Q: What does PBE0-D3(BJ)//ωB97X-D3(BJ) give for an intermediate species in the vapor-phase ligand exchange of Rh(CH2CHCH2)(CO)2 with Si2H6 producing RhH(CO)2 and CH2CHCH2SiH2SiH3 (S = 0, its only reacting bonds being the original Rh–C and the newly formed Rh–H) (remark: not checked against measurements)?
A: The enthalpy at 298 K relative to the separated reactants is -25.2 kJ/mol.

Task: estimate the ωB97M-V//ωB97X-D3(BJ) result for the reactant complex of the gas-phase oxidative addition RhCp + SiH2Cl2 → Rh(SiH2Cl)CpCl (triplet electronic state) (remark: not checked against measurements).
Answer: enthalpy at 298 K relative to the separated reactants -119.8 kJ/mol